With r2SCAN meta-GGA, we obtain for Mg4Pt3Ag in #166 an occupation n_5d per Pt atom of 9.5, an E_F-referenced center of mass of the occupied Pt 5d partial DOS of -3.23 eV, an occupation n_4d per Ag atom of 9.9 and an E_F-referenced center of mass of the occupied Ag 4d partial DOS of -5.52 eV. Calculations on Y4Rh2CuGa in #123 with r2SCAN meta-GGA yield an occupation n_4s per Ga atom of 1.2, an E_F-referenced center of mass of the occupied Ga 4s partial DOS of -6.54 eV, an occupation n_4p per Ga atom of 2.3 and an E_F-referenced center of mass of the occupied Ga 4p partial DOS of -2.23 eV. With r2SCAN+rVV10, we obtain for PaHBr2 in #160 an Im ε_inter at ħω = 3 eV of 0.59 and an Im ε_inter at ħω = 5 eV of 1.7. Calculations on Ba2CuP2 in #12 with r2SCAN+rVV10 yield a wavelength of the dip in R(λ) of 530 nm and a reflectivity at the dip wavelength of 35 %. Calculations on Sc6ZnIn in P4/mmm with r2SCAN meta-GGA yield a magnetic moment of 0.37 Bohr magnetons per atom. Calculations on BeBr2·H2O in Cmc21 with r2SCAN+rVV10 shifted to the HSE06 gap yield a long-wavelength refractive index of 1.71, an electronic contribution to the dielectric constant of 2.93, a refractive index at 589 nm of 1.74, a long-wavelength birefringence of 0.096, an optical birefringence at 589 nm of 0.100 and a reciprocal dispersive power of 44. With r2SCAN meta-GGA, we obtain for PbPdSi(P2O7)2 in #11 an elastic tensor component C44 of 31.8 GPa, an elastic tensor component C55 of 51.3 GPa, an elastic tensor component C66 of 61.6 GPa, an elastic tensor component C15 of 9.5 GPa, an elastic tensor component C25 of 18.1 GPa and an elastic tensor component C35 of 23.0 GPa. With r2SCAN+rVV10, we obtain for TaNb2Te6 in Cm an elastic tensor component C44 of 32.4 GPa, an elastic tensor component C55 of 21.7 GPa, an elastic tensor component C66 of 33.7 GPa, an elastic tensor component C15 of 2.3 GPa, an elastic tensor component C25 of 6.0 GPa and an elastic tensor component C35 of 24.1 GPa.